Within DD-PBE0 on HSE06 geometries, an oxygen divacancy (v_O–v_O) in theta-Al2O3 (charge +1, spin 1/2, on the O site with 3 Al at a mean 1.83 Å and the O site with 3 Al at a mean 1.79 Å, about C1 symmetry, nucleus: Al with 5 O at 1.84 to 1.96 Å, 3.48 Å from the atom with the most spin) (remark: this charge is never the stable one; the isotropic part lacks core polarization) is found to have an isotropic ²⁷Al hyperfine coupling a of 63.5 MHz and an axial ²⁷Al hyperfine coupling b (A∥ = a + 2b) of 7.18 MHz.

Within r2SCAN on HSE06 geometries, the lithium–scandium complex (Li_Al–Sc_Al) in 2H-AlN (charge -1, spin 1/2, about Cs symmetry, nucleus: Al with 4 N at 1.88 to 1.91 Å, 2.92 Å from the atom with the most spin) (remark: the isotropic part lacks core polarization) is found to have an isotropic ²⁷Al hyperfine coupling a of 7.13 MHz and an axial ²⁷Al hyperfine coupling b (A∥ = a + 2b) of 0.31 MHz.